Simulation summary

Crystal  Space group  Functional  Longitudinal modulus, as AMSET was given it [GPa]
Ag2In2SeS3  C2  strained cells' stresses (r²SCAN+rVV10)  75